DFT results

| Formula | Symmetry | System | Theory | Remark | Result |
|---|---|---|---|---|---|
| cadmium chloride CdCl2 | R-3m | freestanding sheet, 5-layer-thick film | r²SCAN+D3(BJ) | - | CBM depth below vacuum 4.0 eV |
| yttrium scandium indium nitride Y5Sc3In4N12 | I-4m2 | - | DFT-r2SCAN | - | formation energy -1.3 eV per atom |
| Sn5Ge4Si | Cm | - | DFT-PBE | - | D(E) averaged from about 0.4 eV below to about 0.4 eV above E_F 0.093 states/eV per atom |
| In5GaTe3Se3 | Cm | - | PBEsol+D3 | doubtful: it includes the strain energy of another functional's geometry | formation energy -0.4 eV per atom |